| Formula | Method | Nearest surface Rh distance from adsorbate C [angstrom] | Nearest surface Rh distance from adsorbate H [angstrom] | Longest carbon-carbon bond length in the adsorbate [angstrom] | Maximum C-H bond length within the adsorbate [angstrom] |
|---|---|---|---|---|---|
| cyclo[CCH2CH2CHCHCH2CH2CH](ads) on Rh(100) | rev-vdW-DF2 | 2.00 | 1.94 | 1.55 | 1.15 |